First-principles data

Al₂In₅P₇ (Cm), Ga substitutional on Al (GaAl) (site 1 of 2), 1 in every 6 substituted by SevenNet-l3i5+D3(BJ) (machine-learned potential) → substitution energy E_sub 0.4 eV
ordered Zr₀.₅Ti₀.₅Se₁.₅Te₀.₅ (Pm), Hf substitutional on Ti (HfTi), 1 in every 4 substituted by rev-vdW-DF2 → D(E) averaged from about 0.4 eV below to about 0.4 eV above EF 0.346 states/eV per atom
ordered SnSe₀.₅S₁.₅ (P-3m1), neutral antisite Se on the Sn sublattice (SeSn) (next to 4 S and 2 Se), 36-atom supercell, referenced to the pure elements by PBEsol+D3(BJ) (remark: doubtful: it includes the strain energy of another functional's geometry) → energy of formation 1.9 eV
MnPdNiAl (P4mm) by PET-OMat-S (machine-learned potential) → average volume per atom 13 Å^3/atom